Computed values

compound & symmetry & theory & remark & result \\
\hline
Fe3Pb & P63/mmc & DFT (PBEsol) & - & formation energy 0.28 eV atom⁻¹ \\
tetragonal Sn$_5$NiU & #123 & PBEsol+SOC & - & average DOS within approximately ±0.2 eV of the Fermi level 1.068 states/eV per atom; highest spin magnetic moment among all atomic sites 1.623 μ_B; magnitude of the largest atomic orbital magnetic moment 2.237 μ_B \\
trigonal CaSbAsO$_6$ & #149 & vdW-DF & doubtful: it includes the strain energy of another functional's geometry & formation energy -1.73 eV atom⁻¹ \\
NbAuIn & P63/mmc & PET-MAD-S 1.6 (machine-learned potential) & - & elastic constant C$_{44}$ 49.90 GPa; Poisson's ratio ν$_H$ in the Hill approximation 0.346; aggregate compressional wave velocity V$_P$ 4.350 km/s; speed of sound (shear waves, polycrystal) 2.111 km/s; Debye temperature from elastic wave velocities 265.8 K \\